DFT results

Within GGA-PBEsol, vacancies created by randomly removing N atoms in W2N (tungsten nitride) (I41/amd) (concentration 36% on the nitrogen sublattice, 12.0 per 100 sites overall) is found to have a typical distance from N to the nearest N of 2.79 Å, a typical distance from N to the nearest W of 2.09 Å and a typical distance from W to the nearest W of 2.71 Å.
amorphous-phase Ir80N20 (quenched from the melt) was studied in GGA-PBEsol (remark: some light atoms bonded to each other; a learned potential made the glass), where its typical distance from N to the nearest N equals 2.77 Å, its typical distance from N to the nearest Ir equals 1.94 Å and its typical distance from Ir to the nearest Ir equals 2.58 Å.
Within GGA-PBEsol, N atoms randomly occupying interstitial sites in Rh-Al compound RhAl (Pm-3m) (11.8 for every 100 atomic sites of the perfect crystal) (remark: a cell changed shape, which a film might not allow; not fully relaxed) is found to have a typical distance from N to the nearest N of 2.77 Å, a typical distance from N to the nearest Al of 1.86 Å, a typical distance from N to the nearest Rh of 2.06 Å, a typical distance from Al to the nearest Al of 2.86 Å, a typical distance from Al to the nearest Rh of 2.48 Å and a typical distance from Rh to the nearest Rh of 2.86 Å.
Vacancies created by randomly removing N atoms in TaN (tantalum nitride) (Fm-3m) (concentration 24% on the nitrogen sublattice, 12.0 per 100 sites overall) was studied in GGA-PBEsol (remark: the perfect host distorts too), where its typical distance from N to the nearest N equals 2.95 Å, its typical distance from N to the nearest Ta equals 2.15 Å and its typical distance from Ta to the nearest Ta equals 2.89 Å.
Within GGA-PBEsol, randomly placed N vacancies in HfN (Fm-3m) (2.9 per 100 lattice sites, or 6% of the N sites) is found to have a typical distance from N to the nearest N of 3.16 Å, a typical distance from N to the nearest Hf of 2.23 Å and a typical distance from Hf to the nearest Hf of 3.14 Å.
Within GGA-PBEsol, randomly placed N vacancies in TiN (Fm-3m) (5.8 per 100 lattice sites, or 12% of the N sites) is found to have a typical distance from N to the nearest N of 2.96 Å, a typical distance from N to the nearest Ti of 2.05 Å and a typical distance from Ti to the nearest Ti of 2.89 Å.
Vacancies created by randomly removing N atoms in ZrN (zirconium nitride) (Fm-3m) (concentration 12% on the nitrogen sublattice, 5.8 per 100 sites overall) was studied in GGA-PBEsol, where its typical distance from N to the nearest N equals 3.20 Å, its typical distance from N to the nearest Zr equals 2.25 Å and its typical distance from Zr to the nearest Zr equals 3.15 Å.
Within GGA-PBEsol, N atoms randomly occupying interstitial sites in Rh (Fm-3m) (2.9 for every 100 atomic sites of the perfect crystal) is found to have a typical distance from N to the nearest N of 4.56 Å, a typical distance from N to the nearest Rh of 1.98 Å and a typical distance from Rh to the nearest Rh of 2.63 Å.
amorphous Ta30Ti45N25 (melt-quenched) was studied in GGA-PBEsol (remark: one sample is partly crystalline; a learned potential made the glass), where its typical distance from N to the nearest N equals 2.87 Å, its typical distance from N to the nearest Ta equals 2.11 Å, its typical distance from N to the nearest Ti equals 2.02 Å, its typical distance from Ta to the nearest Ta equals 2.78 Å, its typical distance from Ta to the nearest Ti equals 2.76 Å and its typical distance from Ti to the nearest Ti equals 2.71 Å.
N atoms randomly occupying interstitial sites in W (Im-3m) (6.0 for every 100 atomic sites of the perfect crystal) was studied in GGA-PBEsol, where its typical distance from N to the nearest N equals 4.09 Å, its typical distance from N to the nearest W equals 1.94 Å and its typical distance from W to the nearest W equals 2.67 Å.
amorphous-phase W54Si36N10 (quenched from the melt) was studied in GGA-PBEsol (remark: a learned potential made the glass), where its typical distance from N to the nearest N equals 2.72 Å, its typical distance from N to the nearest Si equals 2.76 Å, its typical distance from N to the nearest W equals 2.02 Å, its typical distance from Si to the nearest Si equals 2.51 Å, its typical distance from Si to the nearest W equals 2.49 Å and its typical distance from W to the nearest W equals 2.68 Å.
Within GGA-PBEsol, amorphous-phase Ti72Si18N10 (quenched from the melt) (remark: a learned potential made the glass) is found to have a typical distance from N to the nearest N of 3.46 Å, a typical distance from N to the nearest Si of 3.26 Å, a typical distance from N to the nearest Ti of 2.02 Å, a typical distance from Si to the nearest Si of 3.51 Å, a typical distance from Si to the nearest Ti of 2.52 Å and a typical distance from Ti to the nearest Ti of 2.66 Å.